Crystal; Space group; Case; Theory; Remark; Result
C; Fd-3m; Cr on C's site, neutral, 2 unpaired electrons; r²SCAN + T-matrix and Boltzmann transport; "this method missed its lab check; leaves out scattering by the defect's spin or reorientation"; "κph (T = 300 K, n_def = 1 × 10¹⁷ cm⁻³) 2320 W m-1 K-1; phonon thermal conductivity at 300 K and a defect density of 1 × 10¹⁸ cm⁻³ 2160 W m-1 K-1; lattice thermal conductivity (LTC) with 1 × 10^19 defects/cm^3 at T = 300 K 1510 W m-1 K-1; lattice thermal conductivity at 300 K for a defect concentration of 1 × 10²⁰ cm⁻³ 572 W m-1 K-1"
ZnO; -; Au substitutional on Zn (Au(Zn)), charge state -1, off-center Au, free-carrier scattering neglected, defect concentration 1×10²⁰ cm⁻³, directionally averaged; r²SCAN + T-matrix and Boltzmann transport; "this method missed its lab check on dopants that give free carriers; the defect's scattering is probably a little low"; "lattice thermal conductivity at 300 K with a boundary scattering length of 20 nm 8.33 W m-1 K-1; lattice thermal conductivity at 300 K with a boundary scattering length of 100 nm 13.1 W m-1 K-1; lattice thermal conductivity at 300 K with a boundary scattering length of 1000 nm 17.6 W m-1 K-1"